Computed values

Calculations on Ca3Mo2Si3O12 in Ia-3d with r2SCAN+U yield a V/N of 12 A^3/atom.
With HSE06 hybrid DFT, we obtain for ZnAgKSiO4 in No. 7 a calculated direct band gap of 3.62 eV and a crystal density of 4.48 g/cm^3.
With r2SCAN meta-GGA, we obtain for Mg2Pd6Be in Fm-3m a total magnetic moment per atom of 0.0 Bohr magnetons per atom.
Calculations on TlErZnS3 in R-3m with r2SCAN+rVV10 yield a heat of formation of -1.4 eV/atom.